formula	symmetry	method	twice the first moment of the Eliashberg function α²F(ω) [meV²]	ω_log [meV]
tetragonal CaLaSb	I4/mmm	DFT (PBEsol)	38	10.6